Simulation summary

compound, space group, case, method, remark, combined contribution of all arsenic atoms to the net spin magnetisation [electrons], combined contribution of all gallium atoms to the net spin magnetisation [electrons], combined contribution of all tellurium atoms to the net spin magnetisation [electrons]
zinc-blende AsGa, "F4̄3m, no. 216", "tellurium-on-arsenic substitution next to a missing gallium atom, 0 charge state, spin-1, near-C_3v symmetry", PBEsol on HSE06 geometries, the ground state is unsure; probably depends on the cell's size, 1.65, 0.34, 0.02